DFT results

Q: What does PBEsol give for a two-dimensional crystal of PbO (lead oxide) (uniaxially strained by +2% along a shortest lattice vector)?
A: The ionization energy is 4.88 eV.

Q: What does LDA give for a two-dimensional crystal of MnBr<sub>2</sub> (manganese bromide) (remark: not the ground state)?
A: The ionization energy is 5.63 eV.

Task: estimate the HSE06 result for a two-dimensional crystal of GeSe.
Answer: ionization energy 4.43 eV

Task: estimate the LDA result for a two-dimensional crystal of PI<sub>3</sub>.
Answer: ionization energy 5.93 eV

Q: What does PBE0@PBE give for a two-dimensional crystal of As<sub>2</sub>Se<sub>3</sub> (uniaxially strained in-plane by -1.2%, normal to a shortest lattice vector)?
A: The ionization energy is 5.89 eV.

Q: What does PBE give for a sheet of ZrSeTe (remark: doubtful)?
A: The ionization energy is 5.67 eV.

Task: estimate the WC result for a sheet of WSeTe.
Answer: ionization energy 4.74 eV

Task: estimate the TPSS result for a two-dimensional crystal of ordered W<sub>0.5</sub>Mo<sub>0.5</sub>O<sub>3</sub> (remark: doubtful).
Answer: ionization energy 8.75 eV

Task: estimate the LDA result for a two-dimensional crystal of ScTeCl (uniaxially strained by -2% along a shortest lattice vector).
Answer: ionization energy 7.06 eV

Task: estimate the r²SCAN result for a two-dimensional crystal of CdF<sub>2</sub> (cadmium fluoride) (uniaxially strained by +3.2% along a shortest lattice vector).
Answer: ionization energy 9.06 eV

Q: What does PBEsol give for a two-dimensional crystal of InS (indium sulfide) (lattice fixed to that of InSe)?
A: The ionization energy is 5.69 eV.

Q: What does PBE+D3(BJ) give for a two-dimensional crystal of BeSiCS (remark: doubtful)?
A: The ionization energy is 4.56 eV.